Computed values

[r2SCAN ΔSCF on r2SCAN+rVV10 geometries] (101) surface of α-cristobalite SiO2 with a single-silanol density of 4.9 nm⁻², C atom (in C9H17N2O3Ti; bonded to H and 2 C; C-C 1.34 to 1.49 Å) of the adsorbed product of the step O-Ti(C5H5)(NMe2)2* + O3 → O-Ti(NMe2)2(C5H5O3)* (earlier: TiCp(NMe2)3 binds at O-H and loses NMe2 as HNMe2), surface coverage 0.61 nm⁻² (remark: not checked against measurements; the product may have lower forms): core-level C 1s binding-energy shift (relative to C bonded to H, 2 C and Ti in gaseous TiCp(NMe2)3) = -0.07 eV, initial-state part of the C 1s shift (relative to C bonded to H, 2 C and Ti in gaseous TiCp(NMe2)3) = 0.48 eV, final-state (screening) part of the C 1s shift (relative to C bonded to H, 2 C and Ti in gaseous TiCp(NMe2)3) = -0.55 eV
[HSE06 ΔSCF on r2SCAN+rVV10 geometries] bare monoclinic HfO2(001), C atom (in C5HF6O2; bonded to H and 2 C) of reacted hexafluoroacetylacetone (enol) (split into C5HF6O2 (on Hf and O) and H (on O)), coverage 0.95 per nm² (remark: not checked against measurements; the surface is metastable, as it has a lower form; other products may be lower): core-level C 1s binding-energy shift (relative to C bonded to H and 2 C in gaseous Hhfac) = -2.29 eV